Simulation summary

ML phosphorene/TiN(100) interface; r2SCAN+rVV10 with HSE06 band edges (remark: this method failed a lab check: a barrier's change between two contacts, against spectra); ΦBn 0.180 eV; ΦBp 1.34 eV
SrHfO₃(010) (Pnma) with a NiAl(110) (Pm3̄m) overlayer, fit 3; r2SCAN+rVV10 with HSE06 band edges (remark: this method failed a lab check: a barrier's change between two metals on one substrate); ΦBn 1.43 eV; ΦBp 4.31 eV
film of Ho on In₂AsP(110); r2SCAN with HSE06 band edges (remark: this method failed a lab check: a barrier's change between two contacts on one III–V crystal; this method failed a lab check: a barrier's change between two nitrides or other such compounds on Si or Ge; 4f levels left out); ΦBn -0.248 eV; ΦBp 0.998 eV
film of Y on GaP(100); r2SCAN with HSE06 band edges (remark: this method failed a lab check: a barrier's change between two contacts on one III–V crystal; this method failed a lab check: a barrier's change between two nitrides or other such compounds on Si or Ge); ΦBn 0.790 eV; ΦBp 1.44 eV
film of Lu on SiGe(110); r2SCAN with HSE06 band edges; ΦBn 0.479 eV; ΦBp 0.555 eV
a-PScO₄ in contact with GaN; r2SCAN with hybrid band edges (remark: a learned potential made the glass; this method failed a lab check: barrier for electrons); conduction band discontinuity (PScO₄ minus GaN) 3.43 eV
R-3m PtCoO2(0001) on R-3c Al2O3(11-23), fit 2; r2SCAN+rVV10 with HSE06 band edges (remark: this method failed a lab check: a barrier's change between two metals on one substrate); ΦBn 4.17 eV; ΦBp 4.03 eV
ZnTe(111)B (F4̄3m) with an In(101) (I4/mmm) overlayer, fit 2; r2SCAN+rVV10 with HSE06 band edges (remark: this method failed a lab check: a barrier's change between two metals on one substrate); ΦBn 1.42 eV; ΦBp 0.614 eV; vs observed: In on ZnTe: Schottky barrier for holes = 1 eV (film, 1e+18 carriers per cm³, p-type, N-doped, diode ideality factor near 2, capacitance-voltage)
film of Ta on Ge(110); r2SCAN with HSE06 band edges; ΦBn 0.694 eV; ΦBp -0.0417 eV; vs observed: Ta on Ge: Schottky barrier for electrons = 0.552 eV (n-type, sputtered, no nitrogen)
GeO₂(110) (P4₂/mnm) with an Au(110) (Fm3̄m) overlayer, fit 2; r2SCAN+rVV10 with HSE06 band edges (remark: this method failed a lab check: a barrier's change between two metals on one substrate); ΦBn 0.443 eV; ΦBp 3.31 eV
AlAs(100) (F4̄3m) with a RuO₂(101) (P4₂/mnm) overlayer; r2SCAN+rVV10 with HSE06 band edges (remark: this method failed a lab check: a barrier's change between two metals on one substrate); ΦBn 1.15 eV; ΦBp 0.827 eV
film of La on Si(111); r2SCAN with HSE06 band edges; ΦBn 0.128 eV; ΦBp 0.991 eV; vs observed: La on Si: Schottky barrier for electrons = 0.4 eV (n-type), Schottky barrier for holes = 0.7 eV (p-type)